Calculated properties

With rev-vdW-DF2, we obtain for cyclo-CCH(O)CH2CH2CCHCHCH2 adsorbed on Rh(100) (remark: this method missed its lab check) an E_f [H2O(g)/CH4(g)/H2(g) reference] of 6.44 eV. With HSE, we obtain for Vac_{N}-P_{N} in wurtzite gallium nitride (P63mc) (net spin moment: 1 μB for charge +2, 0 μB for charge +1) (remark: one charge is never the lowest (negative U); such values missed their lab check) a Franck–Condon energy E_FC in final charge state +2, from the ground-state geometry of initial charge state +1 of 0.68 eV, a HR factor, q = +2, starting at the q = +1 geometry of 28, an effective harmonic phonon energy of the q = +2 potential energy curve in the +2/+1 configuration coordinate diagram of 21 meV, a Franck–Condon energy E_FC in final charge state +1, from the ground-state geometry of initial charge state +2 of 0.85 eV, a HR factor, q = +1, starting at the q = +2 geometry of 30 and an effective harmonic phonon energy of the q = +1 potential energy curve in the +2/+1 configuration coordinate diagram of 25 meV. With HISS + one-dimensional multiphonon theory with HSE06 coupling, we obtain for N_{i}-As_{Si} in silicon-I (net spin moment: 1 μB for charge +1, 0 μB for charge 0) (remark: one charge is never the lowest (negative U); such values missed their lab check badly, and real capture can be far faster) a direct NMP hole capture cross section, 300 K, charge state 0 of 1.4e-14 cm². Calculations on the band of the O-H stretch of weakly hydrogen-bonded OH bonded to Hf and Si (one mode per cell) at the reacting site before the step (O)2HfCl2* + H2O → (O)2HfCl(OH)* + HCl (earlier: HfCl4 binds at O-H and loses Cl as HCl, then the grafted group loses Cl as HCl to another O-H) on amorphous SiO2 with a surface OH density of 4.1 nm⁻² (A_cell = 1.5 nm²) with rev-vdW-DF2 (remark: not checked against measurements; one small patch, and a learned potential made the glass) yield an IR band intensity per simulation cell (electric field along the surface normal) of 30 km/mol. With HSE, we obtain for H interstitial close to the Si(001)/SiO2 interface (within amorphous SiO2, 0.4 Å off interface 1, attached to 1 O in charge state q = +1, to 1 Si in charge state q = -1) (remark: one site in one model; a metastable level; its rebonding leaves an atom further out short of a bond; this method missed its lab check) a 0/-1 CTL referenced to the VBM of amorphous SiO2 of 4.33 eV and a conduction band minimum of amorphous SiO2 minus the (0/-1) charge transition level of 3.15 eV. With r2SCAN + harmonic transition-state theory on rescaled RPBE geometries and vibrations, we obtain for diffusion of interstitial P in nickel (Fm-3m) (ferromagnetic host, exposed to PH3 and H2 at 1 bar each, treated as a dilute solid solution with no compound precipitation) (remark: not checked against measurements; this functional tends to overestimate metals' moments) a log10 permeability in atoms/(m·s) at 100 °C of -14.8, a log10 permeability in atoms/(m·s) at 400 °C of 2.4 and a log10 permeability in atoms/(m·s) at 800 °C of 10.6. With PBE0-D3(BJ)/SMD//B3LYP-D4 with 12 explicit outer waters, we obtain for the aqueous complexation reaction [Rh(H2O)6]³⁺ + C2H4NO2⁻ = [Rh(C2H4NO2)(H2O)4]²⁺ + 2 H2O (ligand, in any protonation state: glycinate) (remark: the same calculation in ωB97M-V/SMD missed its lab check; the method's mean absolute error on like measurements is 3.3 log units; a structure keeps a stray imaginary mode) a log10 K_assoc at T = 25 °C of 19.2. With HSE06 ΔSCF on r2SCAN+rVV10 geometries, we obtain for a surface O atom (bonded to 2 Sn, and to Zn of the adsorbate; 0.7 Å below the adsorbate-free surface's top heavy atom; one of 2 alike) beside the adsorbed product of the step O-H* + O-ZnEt* → (O)2Zn* + C2H6 (earlier: ZnEt2 binds at O-H and loses Et as C2H6) on hydroxylated rutile SnO2(110), with 4.7 terminal OH and 4.7 bridging OH per nm² (coverage 0.78 per nm²) (remark: its lab check passed, but had no case like this; the product may have lower forms) an O 1s BE (vs. E_vac of the adsorbate-free surface, one-point calibration to experiment) of 535.47 eV and an O 1s CLS relative to the substrate component of -0.57 eV. With r²SCAN, we obtain for a Zn atom (bonded to 3 O; to 4 O without the defect; 1.78 Å from the defect) at an O vacancy (charge 0; the missing O was bonded to 1 In and 3 Zn; nearest metals Zn at 1.6 Å, Zn at 1.8 Å, Zn at 1.8 Å, In at 2.6 Å and Zn at 3.1 Å) in indium zinc oxide (amorphous, 1 In per 3 Zn) (remark: such values missed their lab check; a learned potential made the glass) a C_Q(⁶⁷Zn) of 20.7 MHz and an asymmetry parameter η of the electric field gradient tensor of 0.42. With harmonic transition-state theory on optB88-vdW//rev-vdW-DF2, we obtain for the reaction Ru(cymene)* → Ru(cyclo[C(CH(CH3)2)CHCHC(CH2)CHCH])* + H* on Ru(0001) (cymene: p-cymene) (remark: the same calculation in rev-vdW-DF2 missed its lab check on barriers; an adsorbate's ring lies on the surface, and has nearly left its metal) a log10 k_b (s⁻¹ per site, unit coverages) at 300 °C of 2.6. With harmonic transition-state theory on RPBE//rev-vdW-DF2, we obtain for Hf(HCl)(NH)Cl3* → Hf(NH)Cl3* + HCl* on Hf/N-terminated HfN(100) (remark: freeing the products takes more than this barrier; only an estimate, as no saddle converged; a reactant or product has no intact minimum) a log10 of the forward rate constant in s⁻¹ at 200 °C of 11.8, a log10 of the forward rate constant in s⁻¹ at 300 °C of 11.9 and a log10 of the forward rate constant in s⁻¹ at 400 °C of 11.9. With ωB97X-D3(BJ), we obtain for the pre-reaction complex of the gas-phase ligand exchange IrH3F3 + AlH3 → IrH4F2 + AlH2F (on the quartet potential energy surface) (remark: a species has a lower, rearranged form; a species is a high-lying quartet, not what would really form) a S_rel (298 K, 1 bar, separated reactants as zero) of -123.2 J/(mol K). Calculations on substitutional B on the Ni site in amorphous Ni55W45 (sample mean, one value per site) with RPBE on r2SCAN geometries (remark: not checked against measurements; a learned potential made the glass) yield a substitution energy with bulk B and bulk Ni as reference states of 0.06 eV. Calculations on the aqueous reaction HCl + GeH(OH)(SiH3)2 → H2O + GeHCl(SiH3)2 (undissociated molecules at 1 mol/L in pure water, no explicit solvent) with ωB97M-V/SMD//B3LYP-D4 (remark: checked against only a few measurements) yield a Gibbs free energy of reaction at 25 °C of -58.5 kJ/mol and a reaction energy (electronic, no ZPE or thermal corrections) of -73.1 kJ/mol. With r²SCAN, we obtain for an O atom (bonded to 2 In and 1 Ga at 1.84 to 2.15 Å) in indium gallium oxide (amorphous, 2 In per 1 Ga) (pristine structure from quench run 3) (remark: such values missed their lab check; a learned potential made the glass) a ¹⁷O quadrupolar coupling constant C_Q of 3.76 MHz and an asymmetry parameter η of the electric field gradient tensor of 0.58. With G0W0@ωB97X-D3(BJ)//ωB97X-D3(BJ), we obtain for gaseous MoCpMe(CO)3 (name: tricarbonyl(cyclopentadienyl)(methyl)molybdenum) (remark: not checked against measurements) a negative of the energy of occupied level 13 relative to vacuum, counted from the highest, degenerate levels grouped of 18.1 eV, a negative of the energy of occupied level 14 relative to vacuum, counted from the highest, degenerate levels grouped of 18.2 eV, a negative of the energy of occupied level 15 relative to vacuum, counted from the highest, degenerate levels grouped of 18.3 eV, a negative of the energy of occupied level 16 relative to vacuum, counted from the highest, degenerate levels grouped of 18.6 eV, a negative of the energy of occupied level 17 relative to vacuum, counted from the highest, degenerate levels grouped of 18.6 eV and a negative of the energy of occupied level 18 relative to vacuum, counted from the highest, degenerate levels grouped of 21.4 eV. With optB88-vdW//rev-vdW-DF2, we obtain for the reaction H2* → 2 H* on Si-terminated PtSi(011) (axes b < a < c) precovered with 6.3 Cl per nm² (lateral cell area: 1.58 nm²) (remark: not checked against measurements; the surface itself rearranges) a ΔE_r (each adsorbed species calculated separately) of 0.04 eV. With HSE, we obtain for Ti on In's site next to a vacancy of In in bixbyite In2O3 (Ia-3) (on the In site with 6 O neighbours at a mean 2.18 Å and the In site with 6 O neighbours at a mean 2.19 Å, net spin 1 μB at charge -1 and 0 μB at charge -2, in a metastable form at charge -1) (remark: one charge is never the lowest (negative U)) a ΔQ (-1/-2) of 2.89 amu^½ Å and a largest atomic displacement between the -1 and -2 charge states of 0.17 Å. Calculations on P_{Ge}-As_{Ge} in diamond-cubic germanium (at the measured lattice, charge 0, C3v symmetry, atom: the defect's P, with 3 Ge as neighbours) with r²SCAN yield an on-site force constant along the stiffest axis (all other atoms fixed) of 14.0 eV/Å², a second-largest eigenvalue of the single-atom Hessian (all other atoms frozen) of 14.0 eV/Å² and an on-site IFC (softest axis, other atoms fixed) of 1.62 eV/Å². Calculations on the Bi_{Ta} defect in tantalum disilicide (P6222) (chemical-potential range limited by precipitation of the pure elements or by vacancies forming spontaneously, without other compounds as competing phases) with PBEsol on r2SCAN geometries (remark: not checked against measurements) yield a dissolution energy of Bi from bulk Bi (Ta-rich) of 6.44 eV and a dissolution energy of Bi from bulk Bi (Si-rich) of 4.70 eV. Calculations on the bound O–vacancy pair, with the vacancy on the C site, in dimolybdenum carbide (Pbcn) (oxygen with 6 Mo in its first coordination shell) with RPBE on rescaled r2SCAN geometries (remark: not checked against measurements; the lowest interstitial has a host atom off its site, which may take a high barrier to reach; in the undisturbed crystal it would dissolve less, bind to vacancies more strongly and perhaps move faster) yield a vacancy trapping energy of interstitial oxygen neglecting zero-point energy (positive when trapping is favorable) of 1.26 eV and an E_b(O–vacancy) for interstitial O (positive = bound, incl. r²SCAN ZPE) of 1.30 eV. With HSE, we obtain for C on Si's site near the interface of SiO2 on the polar faces of 4H-SiC (model 3) (1.6 Å into the 4H-SiC from interface 2, the C face, (000-1), of 4H-SiC against SiO2, at a site bonded to 4 C) (remark: one site in one model) a net spin moment of the cell at charge -2 of 0.00 μB, a shortest interatomic distance from the C atom to a bonded neighbor, C, charge state -2 of 1.577 Å and an atomic charge of C in the intrinsic atomic orbital basis, charge state -2 of 0.07 e. With HSE, we obtain for V_Ge near the interface of SiO2 on strain-relaxed Si0.25Ge0.75(001) (6.1 Å from interface 2 on the Si0.25Ge0.75 side, at a site with 3 Ge and 1 Si nearest neighbours) (remark: one site in one model; a nearby site is lower; a lower state of another sort isn't counted; this method missed its lab check) a -2/-3 CTL referenced to the VBM of amorphous SiO2 of 5.17 eV and a conduction band minimum of amorphous SiO2 minus the (-2/-3) charge transition level of 2.30 eV. With ωB97M-V/SMD//B3LYP-D4 with 12 explicit outer waters and a learned potential's vibrations, we obtain for the aqueous conversion of [Zr(C7H4O3)(H2O)6]²⁺ (square antiprismatic, singlet, ligand bound by 1 carboxyl O and 1 phenolic O) to [Zr(C7H5O3)(OH)(H2O)4]²⁺ (capped trigonal prismatic, singlet, ligand bound by 1 carboxyl O and 1 phenolic O, protonated at carboxyl O) (balanced by liquid water; ligand, in any protonation state: salicylate) (remark: not checked against measurements; unsure by about 10 kJ/mol) a change in standard Gibbs free energy at 25 °C of 27.0 kJ/mol.